Simulation summary

With rev-vdW-DF2, we obtain for the band of the antisymmetric C-H stretch of CH3 bonded to N (the higher in wavenumber of 2 such; 9 modes per cell) at the reacting site after the step Zn-O-H* + Hf(NMe2)4 → Zn-O-Hf(NMe2)3* + HNMe2 (earlier: ZnMe2 binds at O-H and loses Me as CH4, then H2O replaces the grafted group's Me with OH, releasing CH4) on α-cristobalite SiO2(101) slab bearing 4.9 single silanols (≡Si-OH) per square nanometer of surface (cell area 1.6 nm²) (remark: not checked against measurements; the product may have lower forms) an infrared intensity (per cell, field normal to the surface) of 57 km/mol.
Calculations on the band of the skeletal bend at CH bonded to two C and Ru (the 3rd highest in wavenumber of 3 such; 3 modes per cell) at the reacting site after the step RuCp2 → Ru(C5H5)* + C5H5* on pristine Ru(0001) slab (cell area 1.0 nm²) with GGA-PBEsol (remark: not checked against measurements; the product may have lower forms) yield an infrared intensity (per cell, field normal to the surface) of 0.1 km/mol.
With GGA-PBEsol, we obtain for the band of the bend of CH bonded to two C and Mo (mixed with the bend of CH bonded to two C and two Mo; the 2nd highest in wavenumber of 6 such; one mode per cell) at the reacting site after the step aniline → NHPh* + H* (aniline dissociates at a bond to H) on bare Mo(110) (1.1 nm² cell) (remark: not checked against measurements; the product may have lower forms) an infrared intensity (per cell, field normal to the surface) of 0.1 km/mol.
With r²SCAN+rVV10, we obtain for the band of the bend of NH bonded to Al and Hf (mixed with the Hf-N stretch of NH bonded to Al and Hf; the higher in wavenumber of 2 such; one mode per cell) at the reacting site after the step N-H* + HfCl4 → N-HfCl3* + HCl on AlN(10-10), with one NH2 on each top Al and one H on each top N (0.9 nm² cell) (remark: not checked against measurements; noisy force constants; the product may have lower forms) an infrared intensity (per cell, field normal to the surface) of 89 km/mol.
With r²SCAN+rVV10, we obtain for the band of the antisymmetric C-H stretch of CH3 bonded to C (4 modes per cell) at the reacting site before the step O-SiH2(NEt2)* + H2O → O-SiH2(OH)* + HNEt2 (earlier: SiH2(NEt2)2 binds at O-H and loses NEt2 as HNEt2) on amorphous InGaZnO4 with 6.9 OH per nm² (1.2 nm² cell) (remark: not checked against measurements; one small patch, and a learned potential made the glass) an infrared intensity (per cell, field normal to the surface) of 40 km/mol.
With GGA-PBEsol, we obtain for the band of the scissor of NH2 bonded to Si (mixed with the scissor of NH2 bonded to Hf; one mode per cell) at the reacting site before the step N-Hf(NH2)(NMe2)2* + NH3 → N-Hf(NH2)2(NMe2)* + HNMe2 (earlier: Hf(NMe2)4 binds at N-H and loses NMe2 as HNMe2, then NH3 replaces the grafted group's NMe2 with NH2, releasing HNMe2) on β-Si3N4(0001) with 6.0 NH2 and 6.0 NH per nm² (1.5 nm² cell) (remark: not checked against measurements; rough, from few k-points) an infrared intensity (per cell, summed over both in-plane directions) of 1.3 km/mol.
Calculations on the band of the W-O stretch of O bonded to Mo and W (mixed with the Mo-O stretch of O bonded to Mo and W; one mode per cell) at the reacting site before the step MoO2Cl* → MoO2* + Cl* (earlier: MoO2Cl2 dissociates at its bond to Cl) on pristine W(110) slab (cell area 1.1 nm²) with r²SCAN+rVV10 (remark: not checked against measurements; other bonds also changed, which the equation doesn't show) yield an infrared intensity (per cell, field normal to the surface) of 11 km/mol.
Calculations on the band of the bend of CH bonded to two C and Ru (mixed with the C-C stretch of CH bonded to two C and Ru; the 2nd highest in wavenumber of 5 such; 2 modes per cell) at the reacting site after the step O-H* + RuCp2 → O-Ru(C5H5)* + CpH on hydroxylated alpha-Al2O3 (0001) carrying 15.3 × 10¹⁴ bridging OH/cm² (cell area 1.4 nm²) with r²SCAN+rVV10 (remark: not checked against measurements; the product may have lower forms) yield an infrared intensity (per cell, field normal to the surface) of 0.5 km/mol.
With r²SCAN+rVV10, we obtain for the band of the bend of SiH bonded to Cl and two Ge (mixed with the wag of SiH2 bonded to two Ge; the lower in wavenumber of 2 such; one mode per cell) at the reacting site before the step Cl* + H* → HCl(g) (with both atoms from the first of two neighbouring top atoms that aren't dimerised (SiH-Cl and SiH-H); each site atom also has an outer H) on otherwise H-terminated Ge(001)(2×1) capped by a single Si layer (cell area 2.6 nm²) (remark: not checked against measurements) an infrared intensity (per cell, field normal to the surface) of 0.0 km/mol.
Calculations on the band of the Si-Si stretch of SiH2 bonded to two Si (mixed with the Si-Si stretch of SiH3 bonded to Si; motion of the slab's own bonds; one mode per cell) at the reacting site after the step Si2H6(g) → Si2H5* + H* (at the two atoms of one dimer (bare Si and bare Si)) on clean Si0.25Ge0.75(001) with the 2×1 reconstruction (cell area 2.5 nm²) with r²SCAN+rVV10 (remark: not checked against measurements; the product may have lower forms) yield an infrared intensity (per cell, field normal to the surface) of 0.3 km/mol.
With GGA-PBEsol, we obtain for the band of the in-plane vibration of H bonded to three Rh (the lower in wavenumber of 2 such; one mode per cell) at the reacting site after the step H2O → OH* + H* (H2O dissociates at a bond to H) on bare Rh(111) (1.0 nm² cell) (remark: not checked against measurements; the product may have lower forms) an infrared intensity (per cell, field normal to the surface) of 0.0 km/mol.
Calculations on the band of the bend of H bonded to two Si (the lower in wavenumber of 2 such; one mode per cell) at the reacting site after the step Cl* + H* → HCl(g) (with both atoms from the first of two neighbouring top atoms that aren't dimerised (SiH-Cl and SiH-H); each site atom also has an outer H) on Si(001)-2×1 with adsorbed H on all spectator sites (cell area 2.4 nm²) with r²SCAN+rVV10 (remark: not checked against measurements; the product may have lower forms) yield an infrared intensity (per cell, field normal to the surface) of 0.0 km/mol.